According to MS2, Be2CuGaTe4 (I-42m, tetragonal) has an effective mass of electrons of 0.33 m₀.
According to DFT-PBEsol, TiSi3O8 (P2/m, monoclinic) ((001)-plane biaxial strain: +1.5%) (remark: doubtful) has an effective mass of electrons of 1.10 m₀.
At the rVV10 level, C38H22 (P2_1/c, monoclinic) (at 2 GPa) (remark: doubtful: two programs disagree under rVV10) shows an effective mass of electrons of 2.74 m₀.
At the HSE06+D3 level, tetragonal BiOBr shows an effective mass of electrons of 0.35 m₀.
According to rev-vdW-DF2, AgCrP2S6 (P2/c, monoclinic) (+2.4% [001] uniaxial strain) (remark: not the ground state) has an effective mass of electrons of 1.50 m₀.
According to DFT (LDA), PbHfN2 (P4/nmm, tetragonal) (cell parameters taken from BaHfN2) has an effective mass of electrons of 0.25 m₀.
According to DFT-r2SCAN, Ag2ZnGa2S5 (Cm, monoclinic) (cell parameters taken from Ag2ZnIn2S5) has an effective mass of electrons of 0.16 m₀.
At the DFT-PBEsol level, In2Ga3P4As (Cm, monoclinic) (at 2 GPa) shows an effective mass of electrons of 0.08 m₀.
At the MS-PBEl level, Ca2ScSbO6 (Fm-3m) shows an effective mass of electrons of 0.39 m₀.
According to DFT-r2SCAN, Na4GaBr5 (C2/m, monoclinic) (remark: doubtful) has an effective mass of electrons of 0.75 m₀.
At the DFT-PBEsol level, Sn2TiO4 (P4_2/mbc, tetragonal) ((001)-plane biaxial strain: +4.5%) shows an effective mass of electrons of 0.98 m₀.
At the DFT-r2SCAN level, CN (Pnnm, orthorhombic) (remark: doubtful: the k-points may have missed a band edge, or a crossing of bands) shows an effective mass of electrons of 0.92 m₀.
At the HLE16 level, Cu2ZnSiS2Se2 (Fmm2, orthorhombic) (at 8 GPa) shows an effective mass of electrons of 0.29 m₀.
At the DFT-HSE06 level, Ta4Fe2NiPdSn4 (I-4) shows an effective mass of electrons of 0.74 m₀.
At the DFT-PBEsol level, CaCdOS (P6_3mc, hexagonal) (+1.5% [0001] uniaxial strain) shows an effective mass of electrons of 0.25 m₀.
At the DFT-r2SCAN level, Ba2Sr2Se3Te (I4/mmm, tetragonal) (at 8 GPa) shows an effective mass of electrons of 0.35 m₀.